Simulation summary

| Formula | Space group | Method | Remark | Result |
|---|---|---|---|---|
| Co-Hg-Pb compound CoHgPb₄ | I422 | SevenNet-0 (machine-learned potential) | - | GH 5.94 GPa; Hill Young's modulus EH 17.13 GPa; elastic constant C11 50.61 GPa; elastic constant C12 43.96 GPa; elastic constant C13 45.93 GPa; elastic constant C33 83.86 GPa |
| cadmium tin zinc oxide CdSn₃Zn₂O₆ | P4mm | MACE-MPA-0 (machine-learned potential) | doubtful: it includes the strain energy of another functional's geometry | formation enthalpy -1.2 eV atom⁻¹ |
| barium titanium tin oxide Ba₂TiSnO₆ | Fm3̄m | PBEsol | without LO-TO splitting | highest Γ-point phonon frequency 746 cm-1 |
| LaLuO3 | P3m1 | MACE-MPA-0 (machine-learned potential) | without LO-TO splitting | highest Γ-point phonon frequency 504 cm-1 |